Computed values

| Compound | Case | Theory | Remark | Result |
|---|---|---|---|---|
| non-crystalline In-Ga oxide of metal composition In:Ga = 1:5 | H atom (neighbours Ga at 1.57 Å (which has 3 O); nearest O at 2.66 and 2.73 Å) at an O vacancy holding one H (charge 0; as H on metal; the missing O was bonded to 1 In and 2 Ga; nearest metals Ga at 1.9 Å, In at 2.1 Å, Ga at 2.1 Å, Ga at 3.1 Å and Ga at 3.6 Å) | LAK on r²SCAN geometries | a learned potential made the glass; this form is never the stable one in HSE06 | net s spin on the atom (in its PAW sphere) 0.016 electrons |
| NF3 adsorbed on low-cristobalite SiO2(101) with a surface Si–CH3 density of 4.9 nm⁻² | coverage 0.61 per nm², reacted: split into CH3NF2 (with CH3 from the surface, unbound) and F (on Si), 1 F-N bond opened | ωB97M-V//r²SCAN+rVV10 | not checked against measurements; other products may be lower | reactive adsorption energy from the gas (negative if exothermic) -3.55 eV |
| wurtzite AlN with 8.33% Be and 8.33% Hf on the cation sublattice | fully relaxed, single Al40Be4Hf4N48 SQS | GGA-PBEsol | the same calculation in r2SCAN+rVV10 missed its lab check | electromechanical coupling kt² 11.6 % |
| one Ag atom adsorbed on 2% biaxially tensile-strained free-standing pristine monolayer 1H-WSe2 | - | HSE06+rVV10 on r²SCAN+rVV10 geometries | not checked against measurements | barrier to pass through the sheet from where it lands 3.12 eV |